According to PBEsol, Sr10Ge3Si3 (F222) has a longest distance from Sr to its first shell of neighbours of 3.406 Å.

At the r²SCAN level, Sr2HfTiO6 (No. 25) shows a longest distance from Sr to its first shell of neighbours of 2.998 Å.

According to PBEsol, BST 50/50 (BaSrTi2O6) (No. 99) (+1.6% [110] uniaxial strain, lateral dimensions fixed) (remark: doubtful) has a longest distance from Sr to its first shell of neighbours of 2.828 Å.

According to PBEsol, distrontium copper trioxide (Sr2CuO3) (No. 71) has a longest distance from Sr to its first shell of neighbours of 2.626 Å.

At the PBE level, SrMgH4 (No. 36) (at p = 6 GPa) shows a longest distance from Sr to its first shell of neighbours of 2.631 Å and a change in volume of -12.48 %.

At the PBE level, BaSrAl8 (Cmmm) (+1.6% uniaxial strain along [100]) shows a longest distance from Sr to its first shell of neighbours of 3.614 Å and a mean transverse strain of -0.285 %.

According to PBE, strontium titanium oxide (SrTiO3) (No. 38) (uniaxial strain ∥ [001]: -3%) has a longest distance from Sr to its first shell of neighbours of 2.804 Å and a mean transverse strain of 0.580 %.

At the PBEsol level, Sr2ZnTeO6 (No. 12) ((001) plane strained biaxially by +1.5%) shows a longest distance from Sr to its first shell of neighbours of 2.636 Å and a strain normal to the (001) plane of -1.109 %.

According to r²SCAN, SrCa3Si8 (No. 21) (uniaxial strain ∥ [010]: -1.2%) has a longest distance from Sr to its first shell of neighbours of 3.284 Å and a mean transverse strain of 0.413 %.

At the r²SCAN level, BaSrZr2O6 (No. 44) shows a longest distance from Sr to its first shell of neighbours of 2.679 Å.

According to PBEsol, strontium tin oxide (SrSnO3) (No. 74) ((001) plane strained biaxially by -3%) has a longest distance from Sr to its first shell of neighbours of 2.561 Å and a strain normal to the (001) plane of 2.080 %.

At the PBE level, Sr3CdFe2O6 (No. 12) ((100) plane strained biaxially by -1.6%) shows a longest distance from Sr to its first shell of neighbours of 2.743 Å and a strain normal to the (100) plane of 1.291 %.

According to r²SCAN, SrNb2C2 (P2/m) (-3% biaxial strain in the (001) plane) has a longest distance from Sr to its first shell of neighbours of 3.795 Å and a strain normal to the (001) plane of 2.167 %.

According to PBE, BaSrHf2O6 (No. 25) has a longest distance from Sr to its first shell of neighbours of 2.967 Å.

At the PBEsol level, strontium hafnium oxide (SrHfO3) (No. 74) (uniaxial strain ∥ [100]: -0.5%) shows a longest distance from Sr to its first shell of neighbours of 2.613 Å and a mean transverse strain of 0.117 %.

According to PBEsol, Sr2RuNbO6 (No. 12) ((001) plane strained biaxially by +1.6%) has a longest distance from Sr to its first shell of neighbours of 2.978 Å and a strain normal to the (001) plane of -1.634 %.